a collision-limit estimate on r2SCAN-D4//PBE0-D3(BJ) run on gas-phase reaction Zr(SiMe3)(NMe2)3 → Zr(NMe2)3 + SiMe3 (remark: not checked against measurements) finished: upper-bound log10 k(p→∞) at 200 °C, with k in s⁻¹ = -7.0, upper-bound log10 k(p→∞) at 300 °C, with k in s⁻¹ = -2.3, upper-bound log10 k(p→∞) at 400 °C, with k in s⁻¹ = 0.9
a collision-limit estimate on CCSD(T)//PBE0-D3(BJ) run on the gas-phase reaction Zr(NMe2)3(OEt) → Zr(NMe2)2(OEt) + NMe2 (remark: not checked against measurements) finished: upper-bound log10 k(p→∞) at 200 °C, with k in s⁻¹ = -21.3, upper-bound log10 k(p→∞) at 300 °C, with k in s⁻¹ = -14.3, upper-bound log10 k(p→∞) at 400 °C, with k in s⁻¹ = -9.3
a collision-limit estimate on CCSD(T)//PBE0-D3(BJ) run on gas-phase reaction WOCl4 → WOCl3 + Cl (remark: not checked against measurements) finished: upper-bound log10 k(p→∞) at 200 °C, with k in s⁻¹ = -12.2, upper-bound log10 k(p→∞) at 300 °C, with k in s⁻¹ = -7.0, upper-bound log10 k(p→∞) at 400 °C, with k in s⁻¹ = -3.3
a collision-limit estimate on PBE0-D3(BJ) run on gas-phase reaction BMe2(nBu) → BMe2 + nBu (remark: not checked against measurements) finished: upper-bound log10 k(p→∞) at 200 °C, with k in s⁻¹ = -24.6, upper-bound log10 k(p→∞) at 300 °C, with k in s⁻¹ = -16.8, upper-bound log10 k(p→∞) at 400 °C, with k in s⁻¹ = -11.3
a collision-limit estimate on PBE0-D3(BJ) run on the gas-phase reaction Si(NHMe)4 → Si(NHMe)3 + NHMe (remark: not checked against measurements) finished: upper-bound log10 k(p→∞) at 200 °C, with k in s⁻¹ = -25.6, upper-bound log10 k(p→∞) at 300 °C, with k in s⁻¹ = -17.5, upper-bound log10 k(p→∞) at 400 °C, with k in s⁻¹ = -11.9
a collision-limit estimate on PBE0-D3(BJ) run on gas-phase reaction TiCl3(OEt) → TiCl3 + OEt (remark: not checked against measurements) finished: upper-bound log10 k(p→∞) at 200 °C, with k in s⁻¹ = -22.3, upper-bound log10 k(p→∞) at 300 °C, with k in s⁻¹ = -15.0, upper-bound log10 k(p→∞) at 400 °C, with k in s⁻¹ = -9.9
a collision-limit estimate on r2SCAN-D4//PBE0-D3(BJ) run on gas-phase reaction ReO3Et → ReO3 + Et (remark: not checked against measurements) finished: upper-bound log10 k(p→∞) at 200 °C, with k in s⁻¹ = -15.0, upper-bound log10 k(p→∞) at 300 °C, with k in s⁻¹ = -8.9, upper-bound log10 k(p→∞) at 400 °C, with k in s⁻¹ = -4.7
a collision-limit estimate on CCSD(T)//PBE0-D3(BJ) run on gas-phase reaction Ta(CH2Ph)Cl4 → TaCl4 + CH2Ph (remark: not checked against measurements) finished: upper-bound log10 k(p→∞) at 200 °C, with k in s⁻¹ = -1.7, upper-bound log10 k(p→∞) at 300 °C, with k in s⁻¹ = 2.1, upper-bound log10 k(p→∞) at 400 °C, with k in s⁻¹ = 4.8
a collision-limit estimate on CCSD(T)//PBE0-D3(BJ) run on gas-phase reaction AsMe2(OtBu) → AsMe2 + OtBu (remark: not checked against measurements) finished: upper-bound log10 k(p→∞) at 200 °C, with k in s⁻¹ = -14.9, upper-bound log10 k(p→∞) at 300 °C, with k in s⁻¹ = -8.9, upper-bound log10 k(p→∞) at 400 °C, with k in s⁻¹ = -4.7
a collision-limit estimate on PBE0-D3(BJ) run on gas-phase reaction Ti(iPr)Cl3 → TiCl3 + iPr (remark: not checked against measurements) finished: upper-bound log10 k(p→∞) at 200 °C, with k in s⁻¹ = -1.4, upper-bound log10 k(p→∞) at 300 °C, with k in s⁻¹ = 2.2, upper-bound log10 k(p→∞) at 400 °C, with k in s⁻¹ = 4.7
a collision-limit estimate on ωB97M(2)//PBE0-D3(BJ) run on gas-phase reaction MoFCl4 → MoCl4 + F (remark: not checked against measurements) finished: upper-bound log10 k(p→∞) at 200 °C, with k in s⁻¹ = -19.2, upper-bound log10 k(p→∞) at 300 °C, with k in s⁻¹ = -13.0, upper-bound log10 k(p→∞) at 400 °C, with k in s⁻¹ = -8.6
a collision-limit estimate on CCSD(T)//PBE0-D3(BJ) run on gas-phase reaction Mg(SH)2 → Mg(SH) + SH (remark: not checked against measurements) finished: upper-bound log10 k(p→∞) at 200 °C, with k in s⁻¹ = -21.1, upper-bound log10 k(p→∞) at 300 °C, with k in s⁻¹ = -14.4, upper-bound log10 k(p→∞) at 400 °C, with k in s⁻¹ = -9.8
a collision-limit estimate on ωB97M-V//PBE0-D3(BJ) run on gas-phase reaction PH2Br → PH2 + Br (remark: not checked against measurements) finished: upper-bound log10 k(p→∞) at 200 °C, with k in s⁻¹ = -13.1, upper-bound log10 k(p→∞) at 300 °C, with k in s⁻¹ = -8.0, upper-bound log10 k(p→∞) at 400 °C, with k in s⁻¹ = -4.5
a collision-limit estimate on PBE0-D3(BJ) run on gas-phase reaction HfF4(C2H4) → HfF4 + C2H4 (remark: not checked against measurements; at the collision or kT/h limit) finished: upper-bound log10 k(p→∞) at 200 °C, with k in s⁻¹ = 13.0
a collision-limit estimate on ωB97M(2)//PBE0-D3(BJ) run on gas-phase reaction Ga(NMe2)(OiPr)2 → Ga(OiPr)2 + NMe2 (remark: not checked against measurements) finished: upper-bound log10 k(p→∞) at 200 °C, with k in s⁻¹ = -15.1, upper-bound log10 k(p→∞) at 300 °C, with k in s⁻¹ = -9.1, upper-bound log10 k(p→∞) at 400 °C, with k in s⁻¹ = -4.9
a collision-limit estimate on ωB97M(2)//PBE0-D3(BJ) run on gas-phase reaction GaF3(OH2) → GaF3 + H2O (remark: not checked against measurements) finished: upper-bound log10 k(p→∞) at 200 °C, with k in s⁻¹ = 5.3, upper-bound log10 k(p→∞) at 300 °C, with k in s⁻¹ = 7.2, upper-bound log10 k(p→∞) at 400 °C, with k in s⁻¹ = 8.5
a collision-limit estimate on ωB97M(2)//PBE0-D3(BJ) run on gas-phase reaction BF3(OH2) → BF3 + H2O (remark: not checked against measurements; at the collision or kT/h limit) finished: upper-bound log10 k(p→∞) at 200 °C, with k in s⁻¹ = 13.0
a collision-limit estimate on ωB97M(2)//PBE0-D3(BJ) run on gas-phase reaction NbF4Br → NbF4 + Br (remark: not checked against measurements) finished: upper-bound log10 k(p→∞) at 200 °C, with k in s⁻¹ = -14.8, upper-bound log10 k(p→∞) at 300 °C, with k in s⁻¹ = -9.3, upper-bound log10 k(p→∞) at 400 °C, with k in s⁻¹ = -5.4
a collision-limit estimate on PBE0-D3(BJ) run on gas-phase reaction AlCl2(acac) → AlCl2 + acac, acac: acetylacetonato (remark: not checked against measurements) finished: upper-bound log10 k(p→∞) at 200 °C, with k in s⁻¹ = -41.7, upper-bound log10 k(p→∞) at 300 °C, with k in s⁻¹ = -30.7, upper-bound log10 k(p→∞) at 400 °C, with k in s⁻¹ = -23.1
a collision-limit estimate on r2SCAN-D4//PBE0-D3(BJ) run on gas-phase reaction Si(NH2)2(NMe2)2 → Si(NH2)(NMe2)2 + NH2 (remark: not checked against measurements) finished: upper-bound log10 k(p→∞) at 200 °C, with k in s⁻¹ = -27.9, upper-bound log10 k(p→∞) at 300 °C, with k in s⁻¹ = -19.5, upper-bound log10 k(p→∞) at 400 °C, with k in s⁻¹ = -13.7
a collision-limit estimate on ωB97M(2)//PBE0-D3(BJ) run on gas-phase reaction Mg(SiH3)2 → Mg(SiH3) + SiH3 (remark: not checked against measurements) finished: upper-bound log10 k(p→∞) at 200 °C, with k in s⁻¹ = -9.4, upper-bound log10 k(p→∞) at 300 °C, with k in s⁻¹ = -4.8, upper-bound log10 k(p→∞) at 400 °C, with k in s⁻¹ = -1.5
a collision-limit estimate on ωB97M(2)//PBE0-D3(BJ) run on gas-phase reaction PMe → P + Me (remark: not checked against measurements) finished: upper-bound log10 k(p→∞) at 200 °C, with k in s⁻¹ = -13.1, upper-bound log10 k(p→∞) at 300 °C, with k in s⁻¹ = -8.0, upper-bound log10 k(p→∞) at 400 °C, with k in s⁻¹ = -4.4
a collision-limit estimate on r2SCAN-D4//PBE0-D3(BJ) run on gas-phase reaction SnMe3(OSiMe3) → SnMe3 + OSiMe3 (remark: not checked against measurements) finished: upper-bound log10 k(p→∞) at 200 °C, with k in s⁻¹ = -24.7, upper-bound log10 k(p→∞) at 300 °C, with k in s⁻¹ = -17.0, upper-bound log10 k(p→∞) at 400 °C, with k in s⁻¹ = -11.6
a collision-limit estimate on ωB97M(2)//PBE0-D3(BJ) run on gas-phase reaction [GaMe2(vinyl)]2 → 2 GaMe2(vinyl) (remark: not checked against measurements; at the collision or kT/h limit) finished: upper-bound log10 k(p→∞) at 200 °C, with k in s⁻¹ = 13.0